{"compound": "hydroxylated (0001) surface of wurtzite ZnO with 5.6 bridging OH groups per nm²", "system": "surface Zn atom (bonded to 3 O, and to N of the adsorbate; 1.2 Å below the adsorbate-free surface's top heavy atom) beside intact adsorbed NH3, surface coverage 0.92 nm⁻²", "method": "PBEsol ΔSCF on r2SCAN+rVV10 geometries", "remark": "the slab has an unscreened polarization field; the slab's own field lowers the top's lines by roughly 0.2 eV against the substrate's; a bond of the surface opens", "binding energy offset of the zinc 2p3/2 photoemission peak from the substrate's own peak [eV]": 0.39}
{"compound": "bare Cu(100)", "system": "Zn atom (in C2H5Zn; bonded to C, and to 4 Cu of the surface) of the adsorbed product of the step ZnEt2 → ZnEt* + Et*, coverage 0.99 per nm²", "method": "PBEsol ΔSCF on r2SCAN+rVV10 geometries", "remark": "not checked against measurements; the product may have lower forms", "work-function-corrected Zn 2p3/2 core-level shift relative to Zn bonded to 2 C in gaseous ZnEt2 (adsorbate-free surface Φ added) [eV]": -2.53}
{"compound": "amorphous InGaZnO4 surface at a coverage of 6.9 OH per nm²", "system": "surface Zn atom (bonded to 4 O; 2.6 Å below the adsorbate-free surface's top heavy atom) beside reacted Zr(NEtMe)4 (turned into C12H33N4Zr (with H from the slab, on Ga and O)), surface coverage 0.43 nm⁻²", "method": "r2SCAN ΔSCF on r2SCAN+rVV10 geometries", "remark": "its lab check passed, but had no case like this; one small patch, and a learned potential made the glass; the surface is metastable, as it has a lower form; other products may be lower", "binding energy offset of the zinc 2p3/2 photoemission peak from the substrate's own peak [eV]": 0.25, "Zn 2p3/2 CLS in the initial-state approximation, relative to the substrate peak [eV]": 0.05, "final-state contribution to the Zn 2p3/2 core-level shift relative to the substrate peak [eV]": 0.20}
{"compound": "Rh(111) (clean surface)", "system": "Zn atom (bonded to 3 Rh of the surface) of the adsorbed product of the step ZnEt* → Zn* + Et* (earlier: ZnEt2 dissociates at its bond to Et), surface coverage 1.01 nm⁻²", "method": "r2SCAN ΔSCF on r2SCAN+rVV10 geometries", "remark": "not checked against measurements; the product may have lower forms", "work-function-corrected Zn 2p3/2 core-level shift relative to Zn bonded to 2 C in gaseous ZnEt2 (adsorbate-free surface Φ added) [eV]": -2.29, "initial-state part of the Zn 2p3/2 shift (relative to Zn bonded to 2 C in gaseous ZnEt2, after adding the adsorbate-free surface's work function) [eV]": 0.85, "final-state (screening) part of the Zn 2p3/2 shift (relative to Zn bonded to 2 C in gaseous ZnEt2, after adding the adsorbate-free surface's work function) [eV]": -3.14}